First-principles data

According to MACE-MPA-0 (machine-learned potential), orthorhombic ordered PbS0.5Se0.5 [Pmn2_1] (remark: without LO-TO splitting) has a highest-frequency Γ mode without LO–TO splitting of 203 cm^-1.